Computed values

## Fe₅PdPt₆ [Cmmm, orthorhombic], AFM, alternating (100) planes
r²SCAN results
average DOS within approximately ±0.4 eV of the Fermi level: 0.861 states/eV per atom
largest local spin magnetic moment μ_spin: 3.303 μB

## AgAl₃CoNi [P4mm, tetragonal]
r²SCAN results
average DOS within approximately ±0.4 eV of the Fermi level: 0.299 states/eV per atom
spin polarization near the Fermi level: 9.43 %
largest local spin magnetic moment μ_spin: 0.800 μB
E − E(I4/mmm order, 100% unlike pairs): -35.53 meV per atom

## Mo₃ReSSe₇ [Pm, monoclinic]
GFN1-xTB (tight binding) results
remark: doubtful: it relaxed to a cell whose proportions differ from the given one's by over 8%
average DOS within approximately ±0.4 eV of the Fermi level: 0.259 states/eV per atom

## AgAu₂Ba₄Bi [R3m, rhombohedral], R3m atomic arrangement with 75% mixed pairs
r²SCAN results
average DOS within approximately ±0.4 eV of the Fermi level: 0.570 states/eV per atom
ΔE vs. R3̄m order: 1.289 meV per atom

## Pt₅SSe₈Te [P3m1, trigonal]
r2SCAN-L results
remark: doubtful
average DOS within approximately ±0.4 eV of the Fermi level: 0.279 states/eV per atom

## CuLa₂O₄ [Cmce, orthorhombic]
r2SCAN-L results
average DOS within approximately ±0.4 eV of the Fermi level: 0.149 states/eV per atom

## InMgPtRu [P4/mmm, tetragonal]
vdW-DF-cx results
average DOS within approximately ±0.4 eV of the Fermi level: 0.733 states/eV per atom

## Sb3Te3O [P63/m]
r²SCAN results
remark: doubtful
average DOS within approximately ±0.4 eV of the Fermi level: 0.304 states/eV per atom